r2SCAN+rVV10 predicts that monoclinic Ce3Al2I2 (No. 12) has an average Bader charge of Ce of 1.22 e, an average Bader charge of Al of -1.05 e and an average Bader charge of I of -0.77 e.
r2SCAN with spin–orbit coupling gives cubic aluminum trifluoride (AlF3) (No. 204) a r²SCAN bandgap including SOC of 8.95 eV. When AlF3 (R-3c) is measured, the band gap is 11.0 eV (approximate value).
r²SCAN predicts that tetragonal YFeGe (No. 139) has a magnetisation μ0M of 0.42 T and a spin polarization at EF of -56 %.
r²SCAN predicts that MoIr2Si3 (Pmc21) has a heat of formation of -0.53 eV atom⁻¹.
r2SCAN+U gives perovskite ScVO3 a stiffness matrix element C11 of 457 GPa, a stiffness matrix element C12 of 134 GPa, a stiffness matrix element C13 of 150 GPa, a stiffness matrix element C22 of 233 GPa, a stiffness matrix element C23 of 145 GPa and a stiffness matrix element C33 of 340 GPa.
r2SCAN+U+rVV10 gives BaNiCl5 (Immm) a hole effective mass along b of 0.88 m0, a hole eff. mass (a direction) of 2.9 m0 and a hole mass parallel to the c-axis of 12 m0.
r2SCAN+rVV10 gives trigonal KLiReBr6 (No. 163) an average Bader charge of K of 0.85 e, an average Bader charge of Li of 0.91 e, an average Bader charge of Re of 1.51 e and an average Bader charge of Br of -0.55 e.
r²SCAN gives orthorhombic Y3RuZn (No. 69) a heat of formation of -0.34 eV atom⁻¹.
r2SCAN+rVV10 predicts that orthorhombic RbSnGeTe3 (No. 63) has a CIE L* of 65, an a* of 1, a CIELAB b* of -4 and a chroma C* of 4.
r²SCAN gives tetragonal ScNb4Mn5 (No. 123) a ħω_p (intraband, unscreened) of 3.73 eV, a lowest of the three principal unscreened plasma energies of 2.02 eV, a lowest plasmon frequency of 12.77 eV, a solar absorptance αs (opaque) of 40 %, a daylight transmittance of a 10 nm film of 15 % and a width of the photon-energy range with hyperbolic dispersion of 0.00 eV.
r2SCAN+U gives Mn3Cr2V(PO4)6 (P1) a zz component of the V electric-field-gradient tensor in its principal axis system of -8.58 ×10²¹ V/m², a ηQ(V) of 0.68, a magnitude of CQ(V) of 10.8 MHz and a highest nuclear quadrupole resonance frequency of vanadium of 2.20 MHz.
r²SCAN gives CaZnGe2N4 (I-4) a hull distance of 83 meV per atom, a cohesive energy Ec of 4.30 eV atom⁻¹ and a crystal density of 5.12 g/cm3.
r2SCAN with spin–orbit coupling gives monoclinic C4H2KN5O6 (No. 14) a magnitude of the valence-band spin splitting of 0.00 meV, a coefficient α of the SOC-induced valence-band spin splitting of 0.00 eV Å, a SOC-induced conduction-band spin splitting of 0.00 meV and a CB spin-splitting coefficient α of 0.00 eV Å.
r²SCAN gives tetragonal HfVRh4Zn2 (No. 123) a number of 5d electrons per hafnium atom in filled states of 3.0, a DOS-weighted average of E − EF over occupied Hf 5d states of -3.43 eV, a number of 3d electrons per vanadium atom in filled states of 3.8, a DOS-weighted average of E − EF over occupied V 3d states of -2.71 eV, a number of 4d electrons per rhodium atom in filled states of 8.4 and a DOS-weighted average of E − EF over occupied Rh 4d states of -3.14 eV.
r²SCAN gives tetragonal ScRhCuZn (No. 119) a real part of the relative permittivity at 633 nm of 0.92 and an imaginary dielectric function ε2(633 nm) of 17.
HSE06 gives NaBe4SbO7 (P63mc) a calculated VBM–CBM gap of 5.71 eV.